{"formula": "Ta(NH2)F* decomposition to TaF* and NH2* over the N-terminated (10-11) facet of epsilon-TaN", "xc": "rev-vdW-DF2", "Ta-N separation at the saddle point for the dissociating bond [angstrom]": 3.12, "imaginary frequency of the transition state (magnitude, rigid slab) [cm^-1]": 114, "q_Bader(ads) at the TS [e]": 0.27, "zero-point energy correction to the forward activation energy [eV]": -0.03}